formula, system, functional, remark, initial-state O 1s binding-energy shift (relative to its element's mean in the defect-free film) [eV], initial-state O 1s binding-energy shift (relative to the same atom without the defect) [eV]
InGaZnO4 in a low-density amorphous state at 4.75 g/cm³, "O atom (neighbours Ga at 1.81 Å (which has 4 O), In at 2.04 Å (4 O), Zn at 2.40 Å (5 O); 3.43 Å from the defect) at an O vacancy (charge 0; the missing O was bonded to 1 In and 2 Zn; nearest metals In at 2.0 Å, Zn at 2.2 Å, Zn at 2.6 Å, Ga at 3.1 Å and Ga at 3.3 Å)", r2SCAN, not checked against measurements; a learned potential made the glass; includes a lasting rearrangement of the glass; with the core hole its sign may differ, -0.72, -0.62